1. bare Cu(111), F atom (bonded to Hf, and to Cu of the surface; one of 2 alike) of intact adsorbed HfF4, coverage 1.14 per nm²: r²SCAN ΔSCF on r²SCAN+rVV10 geometries (remark: its lab check passed, but had no case like this) F 1s BE (vs. EF, one-point calibration to experiment) 684.13 eV
2. amorphous InGaZnO₄, defect-free: LAK on r²SCAN geometries (remark: such values missed their lab check, which had only other elements; a learned potential made the glass) average magnitude of the ¹¹⁵In quadrupole coupling constant C_Q (mean of 8 melt-quenched structures) 198 MHz, mean absolute ¹¹⁵In quadrupolar coupling constant C_Q (minimum of 8 quenched samples) 183 MHz, highest per-sample mean magnitude of the ¹¹⁵In nuclear quadrupole coupling constant C_Q across 8 quenched samples 226 MHz, scatter (1σ) of the mean size of the quadrupole coupling C_Q of ¹¹⁵In (over 8 quenched samples) 15 MHz
3. amorphous TiO₂ surface with an OH density of 4.1 nm⁻², reaction [C2H5O]* + Hf(NMe2)4 → NMe2* + [C2H5O]Hf(NMe2)3 (Hf(NMe2)4 = tetrakis(dimethylamido)hafnium) at a full inhibitor layer of ethanol (bound by EtOH + OH* → C2H5O* + H2O; 4.1 per nm²), less one molecule per cell,, 1.46 nm² surface unit cell: rev-vdW-DF2//r²SCAN+rVV10 (remark: not checked against measurements; in the adsorbed product the ligand only bridges to the surface; one patch of a glass that a learned potential made) E(adsorbed products) − E(separated reactants) -1.21 eV
4. NbOI₂-structured monolayer NbOBr₂, at +4% strain along the halogen-bridged axis with the other axis held, uniform polarization reversal at fixed lattice: DFT (PBEsol) (remark: not checked against measurements) switching barrier 8.77 meV per 8-atom cell
5. Si(100)-(2×1), with one Br on each dimer atom, etch step (*Si)SiBr3 + *Si-Br → *Si-*Si + SiBr4(g), where the two that stay were already bonded before the step (SiBr4 leaving, with a neighbour's Br; once the site has reacted with 2 HBr), 1.18 nm² cell: rev-vdW-DF2//r²SCAN+rVV10 (remark: r2SCAN+rVV10 missed its lab check on barriers; includes the strain of a crowded layer; its electronic state is in doubt) reaction barrier 0.49 eV, reverse activation barrier relative to the adsorbed products 0.63 eV, effective activation energy Ea,eff (largest uphill climb from any state to a later one, desorption included) 0.55 eV
6. RuCl dissociation step (RuCl(a) → Ru(a) + Cl(a)) on Ru(0001) with an existing oxygen adlayer of 11.8 atoms/nm², 1.02 nm² surface supercell: rev-vdW-DF2 (remark: this method puts whole depositions too far uphill) ΔEr (each adsorbed species calculated separately) 0.54 eV
7. (0001)-oriented α-Al₂O₃ with its surface hydroxylated to 15.3 bridging OH per nm², surface O atom (bonded to H and Al, and to Al of the adsorbate; accepting an H bond from O, donating an H bond to O; 0.4 Å above the adsorbate-free surface's top heavy atom) beside intact adsorbed AlMe, at a coverage of 0.73/nm²: r²SCAN+rVV10 (remark: at best metastable, as a reacted form is lower; a bond of the surface opens) interatomic distance between bonded O and H atoms 0.97 angstrom, interatomic distance between bonded O and Al atoms 1.86 angstrom, interatomic distance of the O-Al bond (substrate to adsorbate) 2.05 angstrom, H-to-acceptor separation in the H bond donated to oxygen 2.07 angstrom, H···A hydrogen-bond length (accepted from O) 2.29 angstrom
8. phosphorus atom adsorbed on the Al termination of RuAl(100), most favorable site, 1.4 P atoms nm⁻²: rev-vdW-DF2 vibrational wavenumber of P in the frozen host (lowest of its three modes) 188 cm⁻¹, middle of the three vibrational frequencies of P (host atoms fixed) 193 cm⁻¹, wavenumber ν̃ of the highest of three localised phosphorus vibrations in a static lattice 257 cm⁻¹
9. Pd (space group Fm3̄m), oxygen in an interstitial position (Oᵢ), lowest-energy site, O coordinated by 4 Pd, relative to gas-phase O₂: PBEsol on rescaled r²SCAN geometries (remark: the same calculation in r2SCAN missed its lab check on heats of solution; run without spin, though r2SCAN would give the crystal moments) solution energy without ZPE correction 0.83 eV, dissolution energy with r2SCAN zero-point correction 0.87 eV
10. the reaction SiHCl3* → SiCl3* + H* on Si-terminated tetragonal MoSi2(112) precovered with 16.9 F per nm², 1.24 nm² cell: rev-vdW-DF2 (remark: the surface itself rearranges; the layer rearranges into a higher form than its reference, and a lower one may exist; may include a further rebuilding of the surface; further bonds break past the saddle) Si-H separation at the saddle point for the dissociating bond 2.34 angstrom, rigid-slab imaginary frequency at the first-order saddle point, given as a positive number 24 cm⁻¹, q_Bader(ads) at the TS -0.86 e, ZPE correction to the forward barrier -0.04 eV
11. (0001)-oriented wurtzite-phase ZnO, surface-hydroxylated to 5.6 bridging OH groups/nm², surface Zn atom (bonded to 3 O, and to Cl of the adsorbate; 1.4 Å below the adsorbate-free surface's top heavy atom) beside intact adsorbed MoO2Cl2, at a coverage of 0.92/nm²: HSE06 ΔSCF on r²SCAN+rVV10 geometries (remark: its lab check passed, but had no case like this; the slab has an unscreened polarization field; partly dissociated, with a bond stretched by over 18%; the slab's own field lowers the top's lines by roughly 0.2 eV against the substrate's; a bond of the surface opens) Zn 2p3/2 BE shift from the substrate signal 0.77 eV
12. Zr (space group P6₃/mmc), shear displacement of 1/3[1̄21̄0] across the (101̄0) slip plane, 2% in-plane biaxial compression: PBEsol on r²SCAN geometries (remark: not checked against measurements) γ_usf with in-plane atomic positions held fixed and relaxation along the plane normal 85.5 mJ/m²
13. the reaction SiF2* → SiF* + F* on Si-terminated Mo3Si(110): rev-vdW-DF2 F-Si separation at the saddle point for the dissociating bond 1.85 angstrom, rigid-slab imaginary frequency at the first-order saddle point, given as a positive number 95 cm⁻¹, q_Bader(ads) at the TS -0.59 e, ZPE correction to the forward barrier -0.02 eV
14. monoclinic P21/c Hf₀.₅Zr₀.₅O₂ with 6.25% cation-site Be doping and 3.12% of O sites vacant for charge compensation, fully relaxed, single Hf₁₅Zr₁₅Be₂O₆₂ SQS: r²SCAN+rVV10 average transverse effective charge Z*T of Be 2.00 e, average transverse effective charge Z*T of Hf 5.09 e, average transverse effective charge Z*T of Zr 5.18 e, average transverse effective charge Z*T of O -2.55 e
15. gas-phase oxidative addition Mo(CH2CHCH2)Cp(CO) + Si2H6 → Mo(CH2CHCH2)(SiH3)2Cp(CO): transition-state theory with Eckart tunneling on PBE0-D3(BJ)//ωB97X-D3(BJ) (remark: the same calculation in ωB97M-V missed its lab check on rates; part of the path wasn't followed, so the barrier may be higher; overstated, as the saddle lies below the reactants; may be far slower at low pressure) base-10 logarithm of the limiting high-pressure rate constant k∞ in cm³ molecule⁻¹ s⁻¹ at 100 °C -14.4, base-10 logarithm of the limiting high-pressure rate constant k∞ in cm³ molecule⁻¹ s⁻¹ at 200 °C -14.6, base-10 logarithm of the limiting high-pressure rate constant k∞ in cm³ molecule⁻¹ s⁻¹ at 300 °C -14.7, base-10 logarithm of the limiting high-pressure rate constant k∞ in cm³ molecule⁻¹ s⁻¹ at 400 °C -14.8
16. monoclinic HfO₂ (space group P2₁/c), nitrogen-on-oxygen substitution (NO), 4e Wyckoff site with mixed coordination by hafnium (3) and oxygen (1), ⟨d⟩ = 2.19 Å over all neighbours: G0W0@r²SCAN + r²SCAN relaxation energies (remark: a charge may not be stable; an unsure finite-size correction; the carriers may be the host's own; the host's gap may be too narrow; not converged with the cell's size; not checked against measurements) E(5+/4+) - E_VBM 0.23 eV
17. 4H-SiC, carbon divacancy (VC–VC), both on k sites of C, spin moment 0 μB in charge state 0 and 1 μB in charge state -1: r2SCAN meta-GGA (remark: such energies were too low in their lab check) vertical PL energy, conduction band electron captured by the defect at q = 0 0.28 eV, vertical defect-to-conduction-band transition energy, initial charge -1 1.10 eV, vertical photoluminescence energy for hole capture at charge -1 1.51 eV, vertical hole photoionization energy of the defect in charge state 0 2.33 eV
18. Pt (space group Fm-3m), free-standing 1.81 nm thick (111) film, 8 atomic layers, 300 K, current along [1-21]: RPBE on rescaled PBEsol geometries (remark: not checked against measurements) G_ball/W (ΔEF = -0.2 eV) 41.0 G₀/nm, G_ball/W (ΔEF = -0.1 eV) 43.2 G₀/nm, G_ball/W (ΔEF = +0.1 eV) 34.6 G₀/nm, G_ball/W (ΔEF = +0.2 eV) 27.7 G₀/nm
19. amorphous HfO₂/amorphous Al₂O₃ heterostructure, Al atom (bonded to 4 O at 1.71 to 1.72 Å; 2.2 Å from the defect's centre; 1.5 Å into the amorphous Al2O3 from the interface) at an O vacancy (charge +2; 1.9 Å into the amorphous Al2O3 from the interface) in a stack: HSE06 ΔSCF (remark: atoms' shifts narrowly missed their lab check; one small model of the interface; includes a wider rearrangement of the stack; the frozen core made Al's shifts 12% off in test molecules) Al 2p binding energy shift relative to the average inside the defect-free amorphous Al₂O₃ -0.06 eV
20. added aluminum atom in densified amorphous SiO₂, charge state 0, averaged over the lowest-energy site in each cell: r²SCAN+rVV10 on r²SCAN geometries (remark: not checked against measurements; the glass is a bond-switching model) heat of solution relative to bulk Al 1.60 eV, incorporation energy relative to an isolated Al atom -2.13 eV
21. SrCu2Si2 (space group I4/mmm), (001) top surface, current along [100], single crystal with fully diffuse surfaces: r²SCAN + a Boltzmann size-effect model (remark: not checked against measurements; its bulk resistivity comes from a calculation that missed its lab check) electrical resistivity as a 5 nm thin film at 295 K 23.9 uOhm cm, electrical resistivity as a 10 nm thin film at 295 K 18.2 uOhm cm, electrical resistivity as a 20 nm thin film at 295 K 14.9 uOhm cm
22. gaseous PFBr⁻, singlet, anion of: bromofluorophosphorus: ωB97X-D3(BJ) r(P-F) 1.676 angstrom, r(P-Br) 2.327 angstrom, θ_Br-P-F 97 deg
23. bare Rh(111), ordered monolayer of the phosphonic acid C12H27O3P (R-PO(OH)2 → RPO3H* + ½ H2, R = dodecyl), 4.02 molecules per nm², 1 per cell: r²SCAN+rVV10 on rev-vdW-DF2 geometries (remark: not checked against measurements) per-molecule reaction energy ΔEr (from the uncoated surface and gaseous reactant, ΔEr < 0 favorable) -2.70 eV, bare-substrate work function 5.25 eV
24. Ruddlesden-Popper Sr₂TiO₄ supercell (4 f.u.) containing 1 K on the Sr sublattice and 1 Ta on the Ti sublattice, lowest arrangement found, stress-free, space group Pmm2, the ideal Ruddlesden-Popper cell's axes a ≤ b: PBEsol on r²SCAN+rVV10 geometries (remark: this method missed its lab check) optical relative permittivity parallel to a 4.89, relative permittivity at optical frequencies for E ∥ b 4.89, high-frequency relative permittivity parallel to the c axis 4.61
25. AlN:Zn (rock salt, 6.25 cation% Zn, 2.08% of N sites vacant for charge compensation), fully relaxed, single Al₄₅Zn₃N₄₇ SQS: DFT (PBEsol) (remark: the same calculation in r2SCAN+rVV10 missed its lab check) total energy difference with respect to the wurtzite phase 201.1 meV per formula unit
26. Al3Nb (space group I4/mmm), Nb vacancy, D022 structure: RPBE + dilute-defect thermodynamics with r²SCAN vibrations (remark: the same calculation in r2SCAN missed its lab check on diffusion in compounds) log₁₀ of the thermal-equilibrium defect concentration per lattice site at 400 °C at exact stoichiometry -11.5, log10 ceq (per lattice site) at 400 °C, Al-rich by 0.2 at.% -2.6, log10 ceq (per lattice site) at 400 °C, Nb-rich by 0.2 at.% -18.3
27. Si-for-Mo substitution in a metal-insulator-metal structure (Mo(110) electrodes, amorphous SiO₂, 1.8 excess O per nm²), at interface 1, in the electrode monolayer next to the oxide, with 6 Mo–defect and 2 O–defect bonds, 8.9×10¹³ cm⁻²: HSE06 hybrid DFT (remark: one site in one model; includes another atom's leaving its site) net atomic charge of Si from Bader analysis -0.47 e
28. wurtzite GaN with compensating vacancies on 4.17% of the cation sites and compensating vacancies on 4.17% of the N sites, stress-free, Ga46N46 cell, single domain: r²SCAN+rVV10 (remark: not checked against measurements) piezoelectric tensor component e33 0.57 C m⁻², piezoelectric tensor component e31 -0.69 C m⁻², piezoelectric tensor component e15 -0.30 C m⁻², e31,f piezoelectric coefficient of a substrate-clamped film -0.83 C m⁻²
29. amorphous In-Ga-Zn-O (In:Ga:Zn = 1:3:6), Zn atom (bonded to 4 O; 3.99 Å from the defect) at interstitial H (charge +1; as a hydroxyl; nearest metals Ga at 2.3 Å, Zn at 2.5 Å, In at 2.6 Å, In at 2.9 Å and Ga at 2.9 Å): r2SCAN meta-GGA (remark: not checked against measurements; a learned potential made the glass; without the cell's charged background, about 0.2 eV higher per unit of positive charge; with the core hole its sign may differ) initial-state contribution to the Zn 1s binding energy shift from the average over Zn atoms in the defect-free film -0.13 eV, initial-state zinc 1s core-electron binding energy minus that of the same atom without the defect -0.01 eV
30. polar orthorhombic HfO₂ (No. 29) with 3.12% of the anions replaced by N and 1.56% of the O sites vacant to balance charge, Hf₃₂O₆₁N₂ cell, single-domain (111) film at -2% equibiaxial strain, index 1 for the long axis and 3 for the direction of polarization with respect to fluorite: r²SCAN+rVV10 (remark: not checked against measurements) stiffness coefficient C44 95 GPa, stiffness coefficient C55 101 GPa, stiffness coefficient C66 138 GPa
31. the reaction Ir(Me-amd)(CO)2* + O* → Ir(Me-amd)(CO)* + CO2* on Ir(111), Me-amd: N,N'-dimethylacetamidinate: harmonic transition-state theory on RPBE//rev-vdW-DF2 log10(kf/s⁻¹) at 200 °C, per site at unit coverages -7.4, log10(kf/s⁻¹) at 300 °C, per site at unit coverages -4.0, log10(kf/s⁻¹) at 400 °C, per site at unit coverages -1.7, log₁₀(k_−1/s⁻¹), reverse step, per site with θ = 1 for each reacting adsorbate, T = 300 °C 0.5
32. Si₂CN₄ (space group Aea2), phosphorus-on-nitrogen substitution (PN), site 8b, first coordination shell 1 × C, average site–C distance 1.21 Å: G0W0@r²SCAN + r²SCAN relaxation energies (remark: the host's gap may be too narrow; not converged with the cell's size; not checked against measurements) E(2+/+) - E_VBM 1.50 eV, E(+/0) - E_VBM 1.71 eV